crystal, system, theory, shortest bond from adsorbate O to surface W [Å], largest change in C-O bond length on adsorption [Å], largest change in C-C bond length on adsorption [Å]
iPrOH adsorbed on bare W(110), "coverage 0.88 per nm², intact", r²SCAN+rVV10, 2.17, 0.038, -0.010